Simulation summary

* Li2MgCd (space group Fm-3m): DFT (LDA) volume per atom 17.0 Å³ per atom
* HfZrTiSe6 (space group P3m1): rev-vdW-DF2 volume per atom 23.8 Å³ per atom
* Mo2Se3Te (space group P3m1): PBE+D3(BJ) volume per atom 20.8 Å³ per atom
* Ga3AlO6 (space group Cm), +1.5% axial strain in the [001] direction: CHGNet 0.3.0 (machine-learned potential) volume per atom 10.7 Å³ per atom
* PbGe2Se3 (space group P-3m1), -0.8% biaxial strain parallel to (0001): DFT-PBEsol volume per atom 23.4 Å³ per atom
* Hg2BeSeTe2 (space group I-4m2): DFT-PBE volume per atom 29.8 Å³ per atom
* Cu2GaAlS4 (space group I-4): PET-OMat-S (machine-learned potential) volume per atom 18.9 Å³ per atom
* AlInGa2O6 (space group R3): revPBE volume per atom 10.7 Å³ per atom
* Sc4InN5 (space group R-3m), -0.75% biaxial strain parallel to (10-10): PET-MAD-S 1.6 (machine-learned potential) volume per atom 11.4 Å³ per atom
* Tl2CrMnCl6 (space group P4/mmm), -2% uniaxial strain along [100]: DFT-PBE volume per atom 25.0 Å³ per atom
* SnGeSb4Te8 (space group P2/m): DFT-PBE volume per atom 31.2 Å³ per atom
* ScMg2Se3F (space group P-6m2), -3% biaxial strain in the (0001) plane: WC volume per atom 17.6 Å³ per atom
* MnFe2Ni3 (space group C2/m), -1% biaxial strain parallel to (100): DFT-PBEsol volume per atom 10.7 Å³ per atom
* PbZnSe2 (space group R-3m), external pressure of 1 GPa: DFT-PBEsol volume per atom 22.6 Å³ per atom
* Sn6SSe2Te3 (space group C2/m): DFT-PBEsol volume per atom 28.1 Å³ per atom
* SbVTe4 (space group P-6m2): PBE+D3(BJ) volume per atom 26.7 Å³ per atom